Computed values

Ru2Te2Y5 in Cmce; r2SCAN+rVV10; interband ε_2 averaged over 800–2500 nm: 26
C2CaRu2 in Fddd; r²SCAN; interband ε_2 averaged over 800–2500 nm: 20
Ru3Sc5 in P63/mcm; r²SCAN; interband ε_2 averaged over 800–2500 nm: 38
Ge3NTi5 in P63/mcm; r²SCAN; interband ε_2 averaged over 800–2500 nm: 29